Simulation summary

HfNi4P2 (space group P42/mnm), neutral P-on-Ni antisite, 28-atom cell by r2SCAN meta-GGA → mean density of states in a window of roughly ±0.4 eV centred on E_F 0.552 states/eV per atom
NbZr₃HfN₅(110) slab (space group #107), slab thickness = 9.0 Å by DFT (PBEsol) (remark: doubtful: the cells may differ in a second way, such as a distortion that only some of them made, so their differences needn't come from the stated change) → mean density of states in a window of roughly ±0.2 eV centred on E_F 0.322 states/eV per atom
Ga₂Zn₄Y(110) slab (space group #65), slab thickness = 11.6 Å by r2SCAN meta-GGA → mean density of states in a window of roughly ±0.2 eV centred on E_F 0.333 states/eV per atom
ordered Ga₀.₂Al₀.₈P₀.₂As₀.₈ (space group #8), Se_As defect (next to 3 Al and 1 Ga), substituted fraction x = 1/20 by r2SCAN meta-GGA → calculated largest energy gap near the Fermi level 1.809 eV, calculated highest occupied to lowest unoccupied eigenvalue gap 0.000 eV
Pt₃Fe₂ (space group #43) by DFT (PBEsol) → mean density of states in a window of roughly ±0.2 eV centred on E_F 0.794 states/eV per atom, spin polarization near the Fermi level -54.88 %, maximum atom-resolved spin moment 3.019 μ_B
Ga₂AsBi(110) slab (space group #122), slab thickness = 6.4 Å by SevenNet-l3i5 (machine-learned potential) → γ_surf 0.38 J/m2
GaFe₆Ge (space group #123) by PBEsol+DMFT → maximum long-time d-shell magnetic moment in the paramagnetic phase 1.797 μ_B, largest instantaneous d-electron local moment 2.335 μ_B
Nb₂TiSiGe₅ (space group #5) by optB88-vdW (remark: doubtful: it includes the strain energy of another functional's geometry) → E_f -0.26 eV/atom
La4B2O2N3 (space group Cm) by DFT (PBEsol) → mean density of states in a window of roughly ±0.4 eV centred on E_F 0.291 states/eV per atom, E_mix (ref. La₄B₂N₅ and La₄B₂O₅, both C2/m) -28.93 meV/atom
PdCs₂Sb₂ (space group #15), Au_Pd defect, substituted fraction x = 1/6 by DFT (PBEsol) (remark: doubtful) → substitution energy 0.60 eV
SrSeO₃(100) slab (space group #11), slab thickness = 8.4 Å by HSE12 → ionization energy 6.38 eV
Ti5NiGa4 (space group P4/mmm), (110) surface, 7.8 Å film by HSE06 hybrid DFT → WF 4.12 eV
TaRh2Al (space group P4/mmm), (110) surface, 8.1 Å film by HSE03 (remark: doubtful: it includes the strain energy of another functional's geometry) → γ_surf 2.57 J/m2
RhYPO(100) slab (space group #129), slab thickness = 5.9 Å by DFT-LDA → mean density of states in a window of roughly ±0.2 eV centred on E_F 0.526 states/eV per atom
Tl2PbZrSe4 (space group C2/c), Hf substituting for Zr, 1 in 4 by DD-PBE0 → calculated largest energy gap near the Fermi level 0.978 eV, calculated highest occupied to lowest unoccupied eigenvalue gap 0.978 eV
CeTiGe (space group I4/mmm), (100) surface, 8.0 Å film by DFT (PBEsol) → γ_surf 1.55 J/m2